- Si, (Hᵢ–Ge(Si)) defect complex, charge state +1: r²SCAN (remark: such values missed their lab check; one k-point can split like atoms by about 0.3 eV; the frozen core may make Si's shifts 10 to 20% too large) initial-state ΔBE(Si 2p) vs. defect-free crystal (single atom at r = 4.3 Å from defect center) 0.31 eV
- bare, unpassivated (110) NiAl, intact adsorbed H2S, 1.08 nm⁻² coverage: r2SCAN on r2SCAN+rVV10 geometries surface work function in the presence of the adsorbate 4.15 eV
- SrTiO₃ in the perovskite structure with 1 H_i and 1 Ti-site Ga per 4 f.u., min-energy config. found, stress = 0, SG Pm, axes a_pc ≤ b_pc ≤ c_pc: GGA-PBEsol (remark: not checked against measurements; the cell is polar, so this may be a frozen ferroelectric's response; omits the quantum motion that keeps real SrTiO3 non-polar; includes local shifts around the defects) point-charge polarization with formal ionic charges 14.0 μC/cm²
- NH₃/m-HfO₂(-111), hydroxylated (terminal OH: 2.3 nm⁻², bridging OH: 2.3 nm⁻², H₂O: 2.3 nm⁻²), 0.76 intact molecules per nm²: ωB97M-V//r2SCAN+rVV10 (remark: not checked against measurements) adsorption energy E_ads (negative = exothermic) -1.18 eV
- gas-phase reaction GeMe3(CF3) → GeMe2(CF3) + Me: a collision-limit estimate on ωB97M-V//PBE0-D3(BJ) (remark: not checked against measurements) log10 of the upper limit to the high-pressure-limit rate constant (s⁻¹) at 200 °C -18.7, log10 of the upper limit to the high-pressure-limit rate constant (s⁻¹) at 300 °C -12.1, log10 of the upper limit to the high-pressure-limit rate constant (s⁻¹) at 400 °C -7.5
- threefold-coordinated Si with two C and one N neighbours and an unpaired dangling bond, near the nitrided SiO₂/4H-SiC(11-20) interface, 0.6 Å into the 4H-SiC from interface 2, total charge 0, reaction: Si• + NH3 → Si-NH2 + H: HISS (remark: one path at one site in one model; the bonds that change differ from those named; an end point may not be fully relaxed; not checked against measurements) E_IS relative to neutral DB + NH₃(g) -0.42 eV, E_TS − E(DB⁰) − E(NH₃, gas) 1.39 eV, formation energy of the final state from the neutral dangling bond and gas-phase NH₃ 0.64 eV
- CFO* → CF* + O* on Cu(111): RPBE//rev-vdW-DF2 (remark: not checked against measurements) ΔE_rxn (species adsorbed separately) 1.53 eV
- aqueous reaction H2O + [PH(O)2(OPH(O)2)]²⁻ → [PH(O)2(OH)]⁻ + [PH(O)2(OH)]⁻, undissociated species, c = 1 mol/L, pure H2O as implicit solvent only: DLPNO-CCSD(T)/CBS//B3LYP-D4 plus ωB97M-V/SMD solvation (remark: checked against only a few measurements; continuum solvation is poor at so high a charge) reaction free energy at 25 °C -11.7 kJ/mol
- H-containing amorphous SiOCN (11 at.% H, simulated as Si₄₀O₄₀N₁₈C₁₀H₁₄), reaction Si-O + H2O → Si-OH + H-O of one molecule with one Si-O bond, at one 1.63 Å bond picked as typical, with the attacked Si bonded to 2 O, 1 N and 1 C, and the leaving O to 2 Si at an angle of 126° to the bond, with the molecule beside it, before it reacts: r2SCAN+rVV10 (remark: the glass is a bond-switching model) Bader effective charge of the Si being attacked 3.05 e, Bader charge of the leaving oxygen -1.64 e, Bader charge of the oxygen from the molecule -1.27 e, Bader charge of the transferred hydrogen 0.64 e
- gas-phase reaction CH3NHCHCH2 → CH2CHNH + CH3: r2SCAN+rVV10//PBE0-D3(BJ) ΔH_rxn at 298 K 268.0 kJ/mol
- gaseous NF, name: nitrogen monofluoride: ωB97M-V without VV10//ωB97X-D3(BJ) permanent dipole moment 0.17 D
- reaction H₂* + Cl* → HCl* + H* on Rh(111) precovered with 7.0 Cl per nm², surface cell area 1.01 nm²: optB88-vdW//rev-vdW-DF2 (remark: not checked against measurements) ΔE_rxn (species adsorbed separately) -0.09 eV